unsupported (-111) nanosheet comprising 6 cationic layers of m-ZrO2 (P21/c), clean film with 2 Dy on the Zr sublattice and 1 O vacancy per cell (A = 44 Å²), Dy in the cation layer nearest the vacuum by r2SCAN+rVV10 (remark: this method missed its lab check) → segregation energy per Dy atom from the film center, negative if favored -0.974 eV per Dy